Simulation summary

sixfold-coordinated site on the α-AlF$_{3}$ (01$\bar{1}$2) surface, top Al atom (originally bonded to 6 F) carrying 3 Br (the surface has 3 F fewer), 1.92 nm² cell
functional: r2SCAN+rVV10
remark: a state may be metastable
atomic charge of Al from Bader analysis: 2.54 e
net Bader charge of all ligands: -2.27 e
displacement of the Al atom away from the surface: 0.95 angstrom
shortest surface bond of the Al atom: 1.85 angstrom
number of surface atoms still bonded to the Al atom: 3

fluorinated alpha-Al$_{2}$O$_{3}$(0001), 10.2 F/nm², top Al atom (originally bonded to 3 F and 3 O) carrying 1 CH3CN, in a rebuilt form of the surface, 1.37 nm² cell
functional: r2SCAN+rVV10
remark: the surface has many rebuilt forms, and lower ones may exist
atomic charge of Al from Bader analysis: 2.62 e
net Bader charge of all ligands: 0.05 e
displacement of the Al atom away from the surface: 0.05 angstrom
shortest surface bond of the Al atom: 1.77 angstrom
number of surface atoms still bonded to the Al atom: 5